Calculated properties

HSE06 gives V_O + 2 H near the a-Al2O3/a-SiO2 interface (within non-crystalline Al2O3, 2.1 Å from interface no. 1) (remark: one site in one model; not checked against measurements) a binding energy (positive if bound) relative to 2 separate atoms of interstitial H 2.1 Å into the amorphous Al2O3 (Fermi level at the CBM of amorphous Al2O3) of -0.78 eV.